Q: What does LAK on r²SCAN geometries give for a Ga atom (bonded to 4 O; 2.40 Å from the defect) at interstitial H (charge +1; as a hydroxyl; nearest metals Ga at 2.4 Å, Zn at 2.7 Å, Zn at 2.8 Å, Zn at 2.9 Å and Ga at 3.0 Å) in amorphous In-Ga-Zn oxide (In:Ga:Zn = 3:1:1) (remark: such values missed their lab check; a learned potential made the glass)?
A: The ⁷¹Ga QCC (C_Q) is 19.2 MHz.

Q: What does transition-state theory on optB88-vdW//r²SCAN+rVV10 give for the reaction Mo(NMe2)4 → Mo(NMe2)3* + NMe2* (Mo(NMe2)4 = tetrakis(dimethylamido)molybdenum) on bare W(110) (1.13 nm² cell, gas at 10 Pa) (remark: r2SCAN+rVV10 missed its lab check on sticking probabilities; a higher saddle may lie on the way; a lower, reacted state exists; other bonds change too; the adsorbed molecule has a nearly broken bond)?
A: The log10(net TOF / s⁻¹) at 150 °C, without competing reactions is 4.2, the log10(net TOF / s⁻¹) at 250 °C, without competing reactions is 4.1, the log10(net TOF / s⁻¹) at 350 °C, without competing reactions is 4.1 and the log10(net TOF / s⁻¹) at 450 °C, without competing reactions is 4.1.

Task: estimate the scalar-relativistic r²SCAN result for a neutral I atom interacting with a neutral Os atom in vacuum (lowest electronic state found, spin-unrestricted).
Answer: expectation value of the S² operator with the atoms 0.4 Å apart 0.76, expectation value of the S² operator with the atoms 0.45 Å apart 0.75, expectation value of the S² operator with the atoms 0.5 Å apart 0.75, expectation value of the S² operator with the atoms 0.6 Å apart 1.15, expectation value of the S² operator with the atoms 0.7 Å apart 0.78 and expectation value of the S² operator with the atoms 0.8 Å apart 0.76

Q: What does DFT-r2SCAN give for wurtzite-type Ga0.75Sc0.25N with aluminum substituted on 50% of the cation sites (stress-free, one quasi-random Al24Sc12Ga12N48 cell) (remark: not checked against measurements)?
A: The longitudinal bulk acoustic wave velocity along the c axis, open circuit is 8.52 km/s.